## a-SiC:H (42 at.% H, Si40C44H60), reaction Si-CH3 + H2S → Si-SH + CH4 of one molecule with one Si-CH3 bond, at one 1.86 Å bond picked as typical, with the attacked Si bonded to 4 C, and the leaving C to 3 H and 1 Si at angles of 107°, 113° and 114° to the bond, before the molecule comes
r²SCAN+rVV10 results
remark: the glass is a bond-switching model
Bader charge on Si at the site of attack: 2.75 e
Bader charge q(C) of the leaving atom: -0.76 e

## Al2SiO5 with an amorphous structure, reaction Si-O + H2 → Si-H + H-O of one molecule with one Si-O bond, at one 1.64 Å bond picked as typical, with the attacked Si bonded to 4 O, and the leaving O to 1 Si and 2 Al at angles of 128° and 132° to the bond, in the product
r²SCAN+rVV10 results
remark: a learned potential made the glass; other bonds change too
Bader charge on Si at the site of attack: 3.07 e
Bader charge q(O) of the leaving atom: -1.52 e
Bader charge q of the attacking H from the incoming molecule: -0.64 e
QTAIM charge of the transferred H atom: 0.66 e